Formula & Space group & System & Functional & Remark & Result \\
\hline
Co$_9$WVTi & R3m & -1.2% biaxial strain parallel to (11-20) & DFT-r2SCAN & doubtful & E(ε) − E(0) 5.448 meV/atom \\
ZrTiO4 & P21 & +3.38% shear strain between [010] and [001] & DFT-PBEsol & - & E(ε) − E(0) 3.140 meV/atom; shear stress component 2.899 GPa \\